Computed values

Task: estimate the revPBE result for AgW3 (space group Fm-3m) (remark: doubtful: the cell and its end members may not have kept one structure).
Answer: ΔH_mix from the Im-3m end members W and Ag 684.8 meV atom⁻¹

Q: What does DFT-PBEsol give for the neutral Nb vacancy (V_Nb) (site 1 of 3) in TaNb₃N₄ (space group #25) (32-atom supercell, referenced to the pure elements)?
A: The E_form is 2.18 eV.

Task: estimate the DFT-r2SCAN result for an ultrathin sheet of TiSn₂Se₆ (space group #12) (2 monolayers).
Answer: work function Φ 5.82 eV

Task: estimate the DFT-r2SCAN result for InGa₃As₄ (space group #156).
Answer: formation enthalpy -0.40 eV per atom

Q: What does PET-OMat-S (machine-learned potential) give for Ni3Sn2Sb2 (space group C2/m)?
A: The Hill-averaged shear modulus G_H is 39.06 GPa and the Hill-averaged Young's modulus is 103.0 GPa.

Q: What does DFT (LDA) give for a neutral Zn vacancy in Mg3ZnO4 (space group R-3m) (32-atom cell)?
A: The mean outward relaxation of the nearest neighbours around the defect is 0.076 Å and the maximum atomic displacement in the host lattice is 0.097 Å.

Task: estimate the r2SCAN+rVV10 result for a sheet of ZrMoS4 (space group Pmma) (1 layer) (remark: doubtful: so small a gap may close between the k-points).
Answer: calculated band gap E_g 0.02 eV

Task: estimate the DFT-PBE result for Mg₂Cd₂Zn₂S₅O (space group #8).
Answer: crystal density 3.807 g cm⁻³, mean distance to the closest neighbouring atom 2.317 Å, lattice parameter a 20.77 Å, cell parameter along the b axis 3.893 Å, cell parameter along the c axis 6.264 Å and ∠(a, c) of the conventional cell 90.31 degrees

Task: estimate the DFT-r2SCAN result for a neutral Cd vacancy in Cd3ZnS4 (space group P-43m) (32-atom cell, from the pure elements).
Answer: E_form 4.49 eV

Q: What does DFT-PBEsol give for Se substituting for As (Se_As) (site 2 of 2) in Nb₄As₃P (space group #5) (1-in-12 replacement) (remark: doubtful: it includes the strain energy of another functional's geometry)?
A: The energy of substitution is -0.09 eV.

Task: estimate the DFT (LDA) result for SnBi (space group I-4m2).
Answer: volume per atom 29.3 Å³ per atom

Q: What does PBE+D2 give for the neutral F vacancy (V_F) in cubic calcium fluoride (supercell size: 24 atoms)?
A: The total magnetic moment per cell is 1 μ_B and the largest local spin magnetic moment μ_spin is 0.031 μ_B.